DFT results

We ran PET-OMat-S (machine-learned potential) on yttrium lutetium nickel antimonide (YLuNi<sub>2</sub>Sb<sub>2</sub>) (space group P-4m2) ((2,2) superlattice) and found that its volume is 21 Å³ per atom.